| Compound | Symmetry | Method | m_e*[010] [m₀] | Electron m* (∥ a) [m₀] | Effective electron mass in the c direction [m₀] |
|---|---|---|---|---|---|
| AuTaS3 | Pnma | r²SCAN | 0.88 | 1.7 | 7.0 |